When FeIn (space group P6/mmm, No. 191) is calculated with DFT-r2SCAN (remark: without LO-TO splitting), the maximum zone-center phonon frequency (no LO-TO splitting) is 279 1/cm. When CaLaIrCu (space group Amm2, No. 38) is calculated with DFT-r2SCAN, the E_f is -0.45 eV/atom. When Ga8PAs5Sb2 (space group R3m) is calculated with DFT-HSE06, the theoretical energy gap is 0.36 eV. When ZnIn2TiO6 (space group R3, No. 146) (uniaxially strained by -3% along [0001]) is calculated with SevenNet-l3i5 (machine-learned potential), the energy relative to the unstrained structure is 1.416 meV per atom and the uniaxial stress (tension positive) is -1.024 GPa. We ran DFT-PBEsol on Ta2Nb3HfC6 (space group P3m1, No. 156) and found that its second-order elastic constant C33 is 560.7 GPa, its second-order elastic constant C44 is 256.7 GPa, its Hill-averaged Poisson ratio is 0.216, its polycrystalline P-wave velocity is 7.439 km s⁻¹, its transverse wave speed cT in a polycrystalline solid is 4.476 km s⁻¹ and its elastic Debye temperature θD is 659.3 K. We ran AM05 on SrRu3Ga2 (space group P6/mmm, No. 191) and found that its mean atomic volume is 17.3 A^3/atom. We ran CHGNet 0.3.0 (machine-learned potential) on stannite Cu2MnSnSe4 (+2% equibiaxial strain in (001), other strain components zero) and found that its softest optical mode frequency at q = 0 (negative if unstable) is 22.22 1/cm. We ran HSE06+D3(BJ) on AsF4 (space group P1, No. 1) and found that its softest optical mode frequency at q = 0 (negative if unstable) is 42.43 1/cm.